With DFT-PBEsol, we obtain for monoclinic MgCd2Zn3O6 (Cm) (pressurized to 10 GPa) a calculated smallest direct gap of 0.511 eV.
With DFT (LDA), we obtain for TiTa (Cmmm) (remark: without LO-TO splitting) a highest Γ-point phonon frequency of 167 1/cm.
Calculations on cubic Fe5Mo3 (Im-3m) (biaxially strained by +3.6% in the (111) plane) with DFT-PBE yield a lattice constant a of 6.031 Å, a density of 8.607 g/cc, an average distance from each atom to its closest neighbor of 2.505 Å, a shortest center-to-vertex distance in the Mo coordination polyhedron of 2.505 Å, a distance from molybdenum to the furthest atom in its first coordination sphere of 2.646 Å and an out-of-plane strain ε⊥ for the (111) orientation of -2.545 %.
With DFT-PBE, we obtain for cubic SrSi2 a bulk modulus of 60 GPa. Experiment gives it a bulk modulus of 50.3 GPa (SrSi2 type).